DFT results

- ZnS (F-43m), Frank partial of vacancy type, Burgers vector 1/3⟨111⟩, line along ⟨110⟩, fault plane (111), lowest core structure found, dipole array with cores 19 Å apart: HSE06 on r2SCAN geometries (remark: this method missed its lab check) energy of the highest occupied state above the bulk valence band maximum, taken over both cores, for a bulk band gap of 3.38 eV 0.96 eV, lowest unoccupied level relative to the bulk VBM (over both cores, bulk band gap 3.38 eV) 3.12 eV
- indium phosphide (InP) (F-43m), 30-degree Shockley partial, Burgers vector 1/6⟨112⟩, line along ⟨110⟩, glide plane (111), core structure: glide set, unreconstructed, dipole array with cores 20 Å apart: dielectric-dependent r2SCAN hybrid on r2SCAN geometries (remark: the same calculation in HSE06 missed its lab check; the cell has little or no gap, so it may not be converged) energy of the highest occupied state above the bulk valence band maximum, taken over both cores, for a bulk band gap of 1.5 eV 0.72 eV, lowest unoccupied level relative to the bulk VBM (over both cores, bulk band gap 1.5 eV) 1.03 eV
- C (Fd-3m), 30-degree Shockley partial, Burgers vector 1/6⟨112⟩, line along ⟨110⟩, glide plane (111), core structure: glide set, with its core atoms paired along the line, dipole array with cores 11 Å apart: HSE06 on r2SCAN geometries (remark: this method missed its lab check) highest occupied level relative to the bulk VBM (bulk band gap 5.29 eV) 0.07 eV, energy of the lowest empty state with respect to the top of the bulk valence band, at a bulk energy gap of 5.29 eV 5.12 eV
- zinc oxide (ZnO) (P6_3mc), edge-type threading dislocation, Burgers vector 1/3⟨11-20⟩, line along [0001], glide plane (1-100), core structure: 8 ring, dipole array with cores 18 Å apart: DFT (r2SCAN) (remark: the same calculation in HSE06 missed its lab check) highest occupied level relative to the bulk VBM (bulk band gap 1.26 eV) 0.18 eV, energy of the lowest empty state with respect to the top of the bulk valence band, at a bulk energy gap of 1.26 eV 1.18 eV
- Si (Fd-3m), Frank partial of vacancy type, Burgers vector 1/3⟨111⟩, line along ⟨110⟩, fault plane (111), core structure: 5/7 ring, with every atom fourfold, dipole array with cores 16 Å apart: HSE06 on r2SCAN geometries (remark: this method missed its lab check) highest occupied level relative to the bulk VBM (bulk band gap 1.15 eV) 0.17 eV, energy of the lowest empty state with respect to the top of the bulk valence band, at a bulk energy gap of 1.15 eV 0.92 eV
- aluminum phosphide (AlP) (F-43m), 90-degree Shockley partial, Burgers vector 1/6⟨112⟩, line along ⟨110⟩, glide plane (111), core structure: glide set, with the double-period reconstruction, dipole array with cores 19 Å apart: DFT (r2SCAN) (remark: the same calculation in HSE06 missed its lab check) energy of the highest occupied state above the bulk valence band maximum, taken over both cores, for a bulk band gap of 1.92 eV 1.11 eV, lowest unoccupied level relative to the bulk VBM (over both cores, bulk band gap 1.92 eV) 1.75 eV
- BP (F-43m), 90-degree Shockley partial, Burgers vector 1/6⟨112⟩, line along ⟨110⟩, glide plane (111), core structure: glide set, with the single-period reconstruction, dipole array with cores 16 Å apart: HSE06 on r2SCAN geometries (remark: this method missed its lab check; the cell has little or no gap, so it may not be converged; an electronic state is unsure) energy of the highest occupied state above the bulk valence band maximum, taken over both cores, for a bulk band gap of 1.96 eV 0.12 eV, lowest unoccupied level relative to the bulk VBM (over both cores, bulk band gap 1.96 eV) 0.18 eV
- Ge (Fd-3m), full 60° dislocation, Burgers vector 1/2⟨110⟩, line along ⟨110⟩, glide plane (111), core structure: shuffle set, reconstructed, split or spread over 6 Å, dipole array with cores 18 Å apart: DFT (r2SCAN) (remark: the same calculation in HSE06 missed its lab check; the cell has little or no gap, so it may not be converged) highest occupied level relative to the bulk VBM (bulk band gap 0.34 eV) 0.04 eV, energy of the lowest empty state with respect to the top of the bulk valence band, at a bulk energy gap of 0.34 eV 0.07 eV
- gallium arsenide (GaAs) (F-43m), non-dissociated screw dislocation, Burgers vector 1/2⟨110⟩, line along ⟨110⟩, core structure: glide set, reconstructed with a double period, dipole array with cores 20 Å apart: DFT (r2SCAN) (remark: the same calculation in HSE06 missed its lab check) highest occupied level relative to the bulk VBM (bulk band gap 0.96 eV) 0.14 eV, energy of the lowest empty state with respect to the top of the bulk valence band, at a bulk energy gap of 0.96 eV 0.79 eV
- aluminum arsenide (AlAs) (F-43m), 90° Lomer dislocation, Burgers vector 1/2⟨110⟩, line along ⟨110⟩, glide plane (001), core structure: 5/7 ring, dipole array with cores 20 Å apart: HSE06 on r2SCAN geometries (remark: this method missed its lab check; the crystal between the cell's cores is strongly sheared) energy of the highest occupied state above the bulk valence band maximum, taken over both cores, for a bulk band gap of 2.09 eV 0.64 eV, lowest unoccupied level relative to the bulk VBM (over both cores, bulk band gap 2.09 eV) 1.84 eV
- zinc selenide (ZnSe) (F-43m), 90-degree Shockley partial, slip vector 1/6⟨112⟩ on (111), dislocation line ∥ ⟨110⟩, minimum-energy core of those found, 19 Å between the two cores of the dipole: DFT (r2SCAN) (remark: the same calculation in HSE06 missed its lab check) energy of the highest occupied state above the bulk valence band maximum, taken over both cores, for a bulk band gap of 1.88 eV 1.34 eV, lowest unoccupied level relative to the bulk VBM (over both cores, bulk band gap 1.88 eV) 1.59 eV
- indium nitride (InN) (P6_3mc), edge-type threading dislocation, Burgers vector 1/3⟨11-20⟩, line along [0001], glide plane (1-100), core structure: 4 ring, dipole array with cores 20 Å apart: HSE06 on r2SCAN geometries (remark: this method missed its lab check; the cell has little or no gap, so it may not be converged) highest occupied level relative to the bulk VBM (bulk band gap 0.68 eV) 0.37 eV, energy of the lowest empty state with respect to the top of the bulk valence band, at a bulk energy gap of 0.68 eV 0.53 eV
- aluminum antimonide (AlSb) (F-43m), 90-degree Shockley partial, Burgers vector 1/6⟨112⟩, line along ⟨110⟩, glide plane (111), core structure: glide set, with the double-period reconstruction, dipole array with cores 21 Å apart: DFT (r2SCAN) (remark: the same calculation in HSE06 missed its lab check) energy of the highest occupied state above the bulk valence band maximum, taken over both cores, for a bulk band gap of 1.52 eV 0.31 eV, lowest unoccupied level relative to the bulk VBM (over both cores, bulk band gap 1.52 eV) 0.85 eV
- SiC (F-43m), 90-degree Shockley partial, Burgers vector 1/6⟨112⟩, line along ⟨110⟩, glide plane (111), core structure: glide set, with the double-period reconstruction, dipole array with cores 15 Å apart: DFT (r2SCAN) (remark: the same calculation in HSE06 missed its lab check) energy of the highest occupied state above the bulk valence band maximum, taken over both cores, for a bulk band gap of 1.72 eV 0.52 eV, lowest unoccupied level relative to the bulk VBM (over both cores, bulk band gap 1.72 eV) 1.78 eV
- BAs (F-43m), non-dissociated screw dislocation, Burgers vector 1/2⟨110⟩, line along ⟨110⟩, core structure: glide set, reconstructed with a double period, dipole array with cores 17 Å apart: HSE06 on r2SCAN geometries (remark: this method missed its lab check) highest occupied level relative to the bulk VBM (bulk band gap 1.84 eV) 0.13 eV, energy of the lowest empty state with respect to the top of the bulk valence band, at a bulk energy gap of 1.84 eV 1.27 eV
- AlN (P63mc), threading screw (c-type) dislocation, Burgers vector [0001], line along [0001], core structure: double 6 ring, with bonds between like atoms, dipole array with cores 19 Å apart: dielectric-dependent r2SCAN hybrid on r2SCAN geometries (remark: the same calculation in HSE06 missed its lab check) highest occupied level relative to the bulk VBM (bulk band gap 6.64 eV) 3.04 eV, energy of the lowest empty state with respect to the top of the bulk valence band, at a bulk energy gap of 6.64 eV 6.32 eV